DFT results

- polar orthorhombic (Pca21) HfO2 with Ce on 12.5% of the cation sites, film orientation (001), -2% biaxial strain, Hf28Ce4O64 simulation cell, one quasi-random structure: r2SCAN+rVV10 (remark: not checked against measurements) mean static dielectric constant at fixed strain 22.1, film k value (static, out-of-plane, fixed strain) 24.0, one third of the trace of the optical dielectric tensor 5.03, ε_11^S (static, a = long axis) 19.4, constant-strain static dielectric constant, b-axis component 22.8, clamped static relative permittivity along the polar axis c 24.0
- tetragonal P42/nmc HfO2 with Y and W substituting 6.25% and 3.12% of the cations, respectively, fully relaxed, single Hf29Y2WO64 SQS: PBEsol (remark: the same calculation in r2SCAN+rVV10 missed its lab check; the tetragonal cell is distorted, and is tetragonal only on average; functionals disagree widely; the atoms moved further after the cell was relaxed, which leaves some stress) mean static dielectric constant at fixed strain 32.4, smallest principal static relative permittivity, strain-clamped 25.3, median principal value of the static relative permittivity tensor, constant strain 35.1, maximum principal static dielectric constant, strain-clamped 36.7
- monoclinic (P21/c) Hf0.5Zr0.5O2 with Mg on 3.12% of the cation sites and Ta on 6.25% of the cation sites, stress-free, one quasi-random Zr15Hf14Ta2MgO64 cell: PBEsol mean static dielectric constant at fixed strain 19.9, smallest principal static relative permittivity, strain-clamped 16.2, median principal value of the static relative permittivity tensor, constant strain 20.6, maximum principal static dielectric constant, strain-clamped 22.7
- monoclinic (P21/c) Hf0.5Zr0.5O2 with Ca on 6.25% of the cation sites and Ta on 12.5% of the cation sites, stress-free, one quasi-random Hf13Zr13Ta4Ca2O64 cell: r2SCAN mean static dielectric constant at fixed strain 19.6, smallest principal static relative permittivity, strain-clamped 15.9, median principal value of the static relative permittivity tensor, constant strain 20.5, maximum principal static dielectric constant, strain-clamped 22.4
- rutile TiO2 with 2 In for Ti and 1 Mo for Ti in 16 formula units, lowest arrangement found, stress-free, space group P1, the ideal rutile cell's axes a ≤ b, single domain at 0 K and fixed strain: r2SCAN+rVV10 with PBEsol's Born charges and ε∞ (remark: this method missed its lab check; the rutile cell can't hold a distortion that may lower it; undoped rutile TiO2 comes out much too soft) orientationally averaged static dielectric constant 118, total (electronic + ionic) dielectric constant along a 86.5, static permittivity ε_b 86.9, static dielectric constant along c 181
- ZrO2 with the monoclinic P21/c structure, Sc acceptors on 12.5% of the cation sublattice, O-site vacancies (3.12%) providing charge compensation, in-plane cell vectors of the polar phase's (001) plane scaled by +2% biaxial strain, own orientation of lowest energy, one special quasi-random Zr28Sc4O62 cell: r2SCAN (remark: not checked against measurements) mean static dielectric constant at fixed strain 19.4, ε_zz(0) at fixed strain, z along the film normal, long and twofold axes perpendicular to z 21.2, one third of the trace of the optical dielectric tensor 4.73, smallest principal static relative permittivity, strain-clamped 16.8, median principal value of the static relative permittivity tensor, constant strain 20.1, maximum principal static dielectric constant, strain-clamped 21.3
- monoclinic (P21/c) Hf0.75Zr0.25O2 with Ca on 6.25% of the cation sites and compensating vacancies on 3.12% of the O sites, stress-free, one quasi-random Hf23Zr7Ca2O62 cell: PBEsol mean static dielectric constant at fixed strain 18.4, smallest principal static relative permittivity, strain-clamped 15.5, median principal value of the static relative permittivity tensor, constant strain 19.3, maximum principal static dielectric constant, strain-clamped 20.4
- tetragonal (P42/nmc) Hf0.5Zr0.5O2 with Gd on 12.5% of the cation sites, Si on 6.25% of the cation sites and compensating vacancies on 3.12% of the O sites, stress-free, one quasi-random Hf13Zr13Gd4Si2O62 cell: r2SCAN+rVV10 (remark: this method missed its lab check; the tetragonal cell is distorted, and is tetragonal only on average) mean static dielectric constant at fixed strain 29.5, smallest principal static relative permittivity, strain-clamped 26.3, median principal value of the static relative permittivity tensor, constant strain 30.2, maximum principal static dielectric constant, strain-clamped 31.9
- HfO2 with the monoclinic P21/c structure, Ba acceptors on 6.25% of the cation sublattice, O-site vacancies (3.12%) providing charge compensation, in-plane cell vectors of the polar phase's (111) plane scaled by -2% biaxial strain, own orientation of lowest energy, one special quasi-random Hf30Ba2O62 cell: r2SCAN (remark: not checked against measurements; the monoclinic phase is strongly distorted) mean static dielectric constant at fixed strain 20.5, strain-clamped static permittivity along the film normal, long axis at ~55° and twofold axis at ~55° to the normal, normal within its acute angle 19.9, one third of the trace of the optical dielectric tensor 4.50, smallest principal static relative permittivity, strain-clamped 15.5, median principal value of the static relative permittivity tensor, constant strain 20.1, maximum principal static dielectric constant, strain-clamped 26.0
- monoclinic (P21/c) Hf0.5Zr0.5O2 with Ta on 12.5% of the cation sites and N on 6.25% of the anion sites, stress-free, one quasi-random Hf14Zr14Ta4O60N4 cell: r2SCAN+rVV10 mean static dielectric constant at fixed strain 19.8, smallest principal static relative permittivity, strain-clamped 16.2, median principal value of the static relative permittivity tensor, constant strain 21.3, maximum principal static dielectric constant, strain-clamped 21.9
- polar orthorhombic (Pca21) HfO2 with Li on 6.25% of the cation sites and compensating vacancies on 4.69% of the O sites, stress-free, one quasi-random Hf30Li2O61 cell: PBEsol mean static dielectric constant at fixed strain 25.7, ε_11^S (static, a = long axis) 21.3, constant-strain static dielectric constant, b-axis component 25.5, clamped static relative permittivity along the polar axis c 30.4
- t-phase Hf0.5Zr0.5O2 (space group P42/nmc) with 12.5 cation% Ti, in-plane cell vectors of the polar phase's (001) plane scaled by -2% biaxial strain, own orientation of lowest energy, one special quasi-random Hf14Zr14Ti4O64 cell: r2SCAN (remark: the same calculation in r2SCAN+rVV10 missed its lab check; the tetragonal cell is distorted, and is tetragonal only on average) mean static dielectric constant at fixed strain 33.8, static relative permittivity perpendicular to the film (constant strain, fourfold axis normal to the film) 19.6, smallest principal static relative permittivity, strain-clamped 19.5, median principal value of the static relative permittivity tensor, constant strain 34.2, maximum principal static dielectric constant, strain-clamped 47.6
- polar orthorhombic (Pca21) HfO2 with Lu on 6.25% of the cation sites and compensating vacancies on 1.56% of the O sites, (111) film at 0% biaxial strain, one quasi-random Hf30Lu2O63 cell: r2SCAN (remark: not checked against measurements) mean static dielectric constant at fixed strain 21.4, film k value (static, out-of-plane, fixed strain) 21.1, one third of the trace of the optical dielectric tensor 4.65, ε_11^S (static, a = long axis) 19.0, constant-strain static dielectric constant, b-axis component 23.0, clamped static relative permittivity along the polar axis c 22.3
- BaZrO3 perovskite with 2 Bi on Ba sites and 1 barium vacancy per 8 f.u., lowest-energy ordering found, stress-free, P4mm symmetry, pseudocubic a ≤ b ≤ c, single-domain clamped crystal at 0 K: r2SCAN+rVV10 with PBEsol's Born charges and ε∞ (remark: this method missed its lab check) orientationally averaged static dielectric constant 27.8, total (electronic + ionic) dielectric constant along a 28.4, static permittivity ε_b 28.4, static dielectric constant along c 26.5
- perovskite KTaO3 with 4 K replaced by Na in a supercell of 8 formula units, one quasi-random cell, stress-free, space group Pmm2, pseudocubic axes a ≤ b ≤ c, single domain at 0 K and fixed strain: r2SCAN+rVV10 with PBEsol's Born charges and ε∞ (remark: this method missed its lab check; functionals give different space groups; its force constants are noisier than usual; the soft mode is very sensitive to the pseudopotentials) orientationally averaged static dielectric constant 208, total (electronic + ionic) dielectric constant along a 158, static permittivity ε_b 283, static dielectric constant along c 183
- tetragonal (P42/nmc) HfO2 with La on 12.5% of the cation sites and compensating vacancies on 3.12% of the O sites, with the dopants filling adjacent cation planes in turn, normal to the polar phase's c axis, stress-free, Hf28La4O62 cell: LDA (remark: the same calculation in r2SCAN+rVV10 missed its lab check; the tetragonal cell is distorted, and is tetragonal only on average; the cell is held, and may deform if free) mean static dielectric constant at fixed strain 27.5, smallest principal static relative permittivity, strain-clamped 25.2, median principal value of the static relative permittivity tensor, constant strain 27.1, maximum principal static dielectric constant, strain-clamped 30.2
- La- and Cl-doped o-ZrO2 (Pca2₁), La on 6.25% of cation sites and Cl on 3.12% of anion sites, fully relaxed, single Zr30La2O62Cl2 SQS: r2SCAN+rVV10 mean static dielectric constant at fixed strain 26.4, ε_11^S (static, a = long axis) 22.8, constant-strain static dielectric constant, b-axis component 28.1, clamped static relative permittivity along the polar axis c 28.3
- tetragonal (P42/nmc) ZrO2 with Sn on 6.25% of the cation sites, clamped to the polar phase's (111) plane at -2% biaxial strain, in its own lowest orientation, one quasi-random Zr30Sn2O64 cell: r2SCAN+rVV10 (remark: this method missed its lab check; functionals disagree widely) mean static dielectric constant at fixed strain 51.2, out-of-plane static permittivity at fixed strain, fourfold axis about 55° from the film normal 72.1, smallest principal static relative permittivity, strain-clamped 17.8, median principal value of the static relative permittivity tensor, constant strain 39.4, maximum principal static dielectric constant, strain-clamped 96.3
- P42/nmc-phase ZrO2 whose cation sites are 6.25% Nd and whose O sites are 1.56% vacant, the vacancies compensating the dopant, in-plane cell vectors of the polar phase's (001) plane scaled by 0% biaxial strain, own orientation of lowest energy, one special quasi-random Zr30Nd2O63 cell: r2SCAN (remark: the same calculation in r2SCAN+rVV10 missed its lab check) mean static dielectric constant at fixed strain 46.5, zero-frequency out-of-plane permittivity, strain-clamped, with in-plane fourfold axis 56.3, smallest principal static relative permittivity, strain-clamped 20.6, median principal value of the static relative permittivity tensor, constant strain 52.3, maximum principal static dielectric constant, strain-clamped 66.7
- tetragonal (P42/nmc) ZrO2 with Zn on 6.25% of the cation sites and Mo on 6.25% of the cation sites, stress-free, one quasi-random Zr28Zn2Mo2O64 cell: HSE06 (remark: the same calculation in r2SCAN+rVV10 missed its lab check; the tetragonal cell is distorted, and is tetragonal only on average; the cell is held, and may deform if free) mean static dielectric constant at fixed strain 36.4, smallest principal static relative permittivity, strain-clamped 21.1, median principal value of the static relative permittivity tensor, constant strain 39.6, maximum principal static dielectric constant, strain-clamped 48.5
- P42/nmc-phase Hf0.25Zr0.75O2 whose cation sites are 6.25% La and whose O sites are 1.56% vacant, the vacancies compensating the dopant, fully relaxed, single Zr23Hf7La2O63 SQS: LDA (remark: the same calculation in r2SCAN+rVV10 missed its lab check) mean static dielectric constant at fixed strain 45.0, smallest principal static relative permittivity, strain-clamped 22.6, median principal value of the static relative permittivity tensor, constant strain 51.6, maximum principal static dielectric constant, strain-clamped 60.7
- perovskite BaTiO3 with 1 La for Ba and 1 Sc for Ti in 8 formula units, one quasi-random cell, stress-free, space group R3m, pseudocubic axes a ≤ b ≤ c, single domain at 0 K and fixed strain: PBEsol (remark: the same calculation in r2SCAN+rVV10 missed its lab check; the cell is polar, so this may be a frozen ferroelectric's response) orientationally averaged static dielectric constant 59.0, total (electronic + ionic) dielectric constant along a 59.0, static permittivity ε_b 59.0, static dielectric constant along c 59.0